Computed values

wurtzite GaN with Ca on 16.7% of the cation sites and Si on 16.7% of the cation sites ((0001) film at +2% biaxial strain, one quasi-random Ga32Ca8Si8N48 cell, uniform polarization reversal through the layered hexagonal structure) was studied in HSE06 on r²SCAN+rVV10 geometries (remark: not checked against measurements), where its energy barrier for polarization reversal equals 441.3 meV per formula unit. wurtzite-type ZnS with calcium substituted on 25% of the cation sites (zero stress, single Zn₃₆Ca₁₂S₄₈ SQS, homogeneous polarization switching via the nonpolar h-BN-like phase) was studied in r²SCAN+rVV10 (remark: not checked against measurements), where its energy barrier for polarization reversal equals 199.4 meV per formula unit, its ΔE between final and initial polarization states, E_final − E_initial, with dopants kept on their original sites equals 7.1 meV per formula unit and its half of the polarisation reversal 2P_s along the c-axis equals 53.7 μC cm⁻². wurtzite-structure Al₀.₇₅Sc₀.₂₅N containing 8.33 at.% calcium and 8.33 at.% zirconium relative to total cations (stress-free, single Al₂₈Sc₁₂Zr₄Ca₄N₄₈ special quasirandom structure, lowest-barrier path found without constraints for polarization reversal in 48 formula units) was studied in r2SCAN (remark: not checked against measurements), where its energy barrier for polarization reversal equals 48.1 meV per formula unit. Within HSE06 on r²SCAN+rVV10 geometries, wurtzite-structure AlN containing 25 at.% zinc and 25 at.% germanium relative to total cations (stress-free, single Al₂₄Zn₁₂Ge₁₂N₄₈ special quasirandom structure, lowest-barrier path found without constraints for polarization reversal in 48 formula units) (remark: not checked against measurements) is found to have an energy barrier for polarization reversal of 99.7 meV per formula unit. Within PBEsol, polar orthorhombic (Pca21) HfO2 with Gd on 12.5% of the cation sites and compensating vacancies on 3.12% of the O sites ((111) film at 0% biaxial strain, one quasi-random Hf28Gd4O62 cell, uniform polarization reversal with oxygen crossing the cation planes, through Pbcm) (remark: not checked against measurements) is found to have an energy barrier for polarization reversal of 176.8 meV per formula unit, a ΔE between final and initial polarization states, E_final − E_initial, with dopants kept on their original sites of 24.0 meV per formula unit and a half of the polarisation reversal 2P_s along the c-axis of 69.4 μC cm⁻². wurtzite Zn0.67Mg0.33O with Sc on 8.33% of the cation sites and compensating vacancies on 4.17% of the cation sites (stress-free, one quasi-random Zn26Mg16Sc4O48 cell, uniform polarization reversal through the layered hexagonal structure) was studied in r²SCAN+rVV10 (remark: not checked against measurements), where its energy barrier for polarization reversal equals 17.2 meV per formula unit and its ΔE between final and initial polarization states, E_final − E_initial, with dopants kept on their original sites equals 14.6 meV per formula unit. Pca2₁ ZrO₂ with 6.25% Ga on cation sites, compensated by vacancies on 1.56% of O sites ((111) film, +1% biaxial strain, one Zr₃₀Ga₂O₆₃ SQS, lowest-barrier unconstrained switching path found, 32 f.u.) was studied in r²SCAN+rVV10 (remark: not checked against measurements), where its energy barrier for polarization reversal equals 24.6 meV per formula unit. Pca2₁ HfO₂ with 6.25% Y on cation sites, compensated by vacancies on 1.56% of O sites (ε = +3% (biaxial), (111) film, Hf₃₀Y₂O₆₃ SQS supercell, uniform P reversal along the tetragonal-mediated path) was studied in r2SCAN (remark: not checked against measurements; the tetragonal structure is no minimum here, so the path may pass by others), where its energy barrier for polarization reversal equals 29.8 meV per formula unit, its ΔE between final and initial polarization states, E_final − E_initial, with dopants kept on their original sites equals 13.4 meV per formula unit and its half of the polarisation reversal 2P_s along the c-axis equals 35.1 μC cm⁻².